DFT results

Cu2ZnGeSe4 (001) on SrN2O6 (100) by r2SCAN+rVV10 with HSE06 band edges → valence offset (film less substrate) 4.70 eV, conduction offset (film less substrate) -0.28 eV
AuSn4 (010) on a GaP (110) substrate by r2SCAN+rVV10 with HSE06 band edges (remark: this method failed a lab check: a barrier's change between two metals on one substrate) → electron barrier 1.39 eV, hole barrier 0.82 eV
Fm-3m ThSe(100) on Ima2 Ba2In2O5(100) by r2SCAN+rVV10 with HSE06 band edges (remark: this method failed a lab check: a barrier's change between two metals on one substrate) → electron barrier 1.65 eV, hole barrier 0.53 eV
hexagonal MoTe2 (0001) on tetragonal ZrO2 (101) by r2SCAN+rVV10 with HSE06 band edges → valence offset (film less substrate) 2.55 eV, conduction offset (film less substrate) -1.93 eV
P63/mmc Ti(0001) on Pn-3m Cu2O(111) by r2SCAN+rVV10 (remark: this method failed a lab check: work of separation) → work of separation 5.60 J/m²
film of HfGe2 on 6H-SiC (0001) by r²SCAN → interface energy 1.50 J/m²
LaSn3 on Ga2AsSb(110) by r2SCAN with HSE06 band edges (remark: this method failed its lab check) → electron barrier 0.30 eV, hole barrier 0.12 eV
ZnSnP2 (110) on BeTe (110) by r2SCAN+rVV10 (remark: not checked against measurements) → valence offset (film less substrate) -0.12 eV, conduction offset (film less substrate) -0.86 eV
Pm-3m LuPd(100) on P42/mnm GeO2(100) by r2SCAN+rVV10 → shortest distance across 2.15 Å, interface dipole -1.69 eV
α-cristobalite-structured SiO2 (001)/Cr (110) interface by r2SCAN+rVV10 → spacing 1.37 Å
Ca3WO6 (010) on TlBr (110) by r2SCAN+rVV10 with HSE06 band edges → valence offset (film less substrate) -1.15 eV, conduction offset (film less substrate) 1.62 eV
Y(0001) on YF3(001) (β-YF3 structure) by r2SCAN+rVV10 with HSE06 band edges → electron barrier 2.66 eV
cubic CuI (100) on CdSnP2 (100), coincidence cell 3 by r2SCAN+rVV10 (remark: not checked against measurements) → valence offset (film less substrate) 0.15 eV, conduction offset (film less substrate) 0.85 eV
film of TiAl (110) on HoAuSn (110) by r2SCAN+rVV10 → shortest distance across 2.57 Å, interface dipole 0.25 eV
junction between β-(Al0.375Ga0.625)2O3 and β-Al0.5In0.5GaO3 on a (001) β-Ga2O3 substrate by a dielectric-dependent hybrid + spin-orbit coupling (remark: this method failed a lab check: barrier for holes) → hole barrier from the first layer into the second -0.238 eV
Nb3B2 (100) on a KH (100) substrate by r2SCAN+rVV10 with HSE06 band edges (remark: this method failed a lab check: a barrier's change between two metals on one substrate) → electron barrier 0.73 eV, hole barrier 3.77 eV
NaF (001)/TiN (001) interface by r2SCAN+rVV10 (remark: this method failed a lab check: a work of adhesion's change between two substrates) → work of separation 0.33 J/m², work of adhesion (at most twice the metal's surface energy) 0.33 J/m², contact angle 144 degrees
TiNBr/MoS2 van der Waals heterostructure by r2SCAN+rVV10 → binding energy 13.58 meV/Å², spacing 3.431 Å, interface dipole -0.084 eV
film of VTc (100) on Bi2Se3O10 (11-1) by r2SCAN+rVV10 (remark: this method failed a lab check: work of separation) → work of separation 4.81 J/m²
largely disordered MgY deposited on a-Al2O3, with 4.5 O/nm² at the interface by r²SCAN (remark: a learned potential made the glass) → work function of the parted electrode 3.211 eV
PdS2 on MoTe2 by r2SCAN+rVV10 → binding energy 16.69 meV/Å², spacing 3.469 Å, interface dipole 0.046 eV
largely disordered CuZr deposited on a-ZrO2, with 4.5 O/nm² at the interface by r2SCAN with HSE06 band edges (remark: a learned potential made the glass; doubtful) → hole barrier 4.28 eV
crystalline Ru3Pt deposited on a-HfSiO4 by r²SCAN (remark: a learned potential made the glass) → work function of the parted electrode 5.197 eV, unrelaxed work of separation 0.944 J/m²
FePt (001) on a LaCuOS (001) substrate by r2SCAN+rVV10 with HSE06 band edges (remark: this method failed a lab check: a barrier's change between two metals on one substrate) → electron barrier 1.60 eV, hole barrier 1.26 eV
amorphous Hf0.5La0.5O1.27N0.32 on InSb by r2SCAN with hybrid band edges (remark: a learned potential made the glass; this method failed its lab check) → electron barrier 2.874 eV, hole barrier 1.534 eV
F-43m AlP(110) on P-4m2 Ga2AsP(112) [zincblende (110)], fit 2 by r2SCAN+rVV10 with dielectric-dependent hybrid r2SCAN band edges (remark: not checked against measurements) → valence offset (film less substrate) -1.05 eV, conduction offset (film less substrate) -0.35 eV
a-BeO0.61N0.26 on an InSb substrate by r²SCAN (remark: a learned potential made the glass; this method failed its lab check) → insulator density 2.335 g/cm³, insulator's optical permittivity 3.076
amorphous Si1O1.71N0.19 on GaN by dielectric-dependent PBE0 (remark: a learned potential made the glass) → calculated insulator gap 8.546 eV
P63/mmc NiSb(10-10) on P4/mbm YB4(110) by r2SCAN+rVV10 → work of separation 2.14 J/m², shortest distance across 2.25 Å, contact potential 1.79 eV
junction between In0.0625Al0.5625Ga0.375As and Al0.6875Ga0.3125As0.5625P0.4375 on a (001) GaAs substrate by HSE06 + spin-orbit coupling → electron barrier from the first layer into the second -0.269 eV, hole barrier from the first layer into the second 0.242 eV, calculated first layer's gap 1.915 eV, calculated second layer's gap 1.888 eV
ScGa2 on ZnO(000-1) by r²SCAN → interface energy -2.91 J/m²
film of NiSi2 on 4H-SiC (0001) by r2SCAN with HSE06 band edges (remark: this method failed its lab check) → electron barrier 1.09 eV, hole barrier 2.04 eV; vs measured: NiSi2 on SiC (6H): Schottky barrier for electrons = 0.4 eV (300 K, n-type, I-V)